Computed values

With r2SCAN-L, we obtain for the (100) surface of BaIrNiAs2 (I-4m2) (10.0 Å film) an electron work function of 3.4 eV.
With r2SCAN+SOC, we obtain for a substitutional Bi impurity at the Si site in LaMgRhSi₂ (No. 119) (sublattice concentration 1/10) a substitutional energy of 0.6 eV.